First-principles data

Compound & Case & Functional & Remark & Bond length O-H [Å] & Bond length O-Si [Å] & Bond length O-Hf (to the adsorbate) [Å] \\
\hline
dried amorphous SiO2, with strained, exposed Si and 1.4 free OH per nm² & surface O atom (bonded to H and Si, and to Hf of the adsorbate; 0.2 Å above the adsorbate-free surface's top heavy atom) beside reacted HfF4 (split into F2Hf (on O) and 2 × F (on Si)), coverage 0.69 per nm² & r²SCAN+rVV10 & one small patch, and a learned potential made the glass; the surface is metastable, as it has a lower form; other products may be lower & 0.96 & 1.66 & 2.44 \\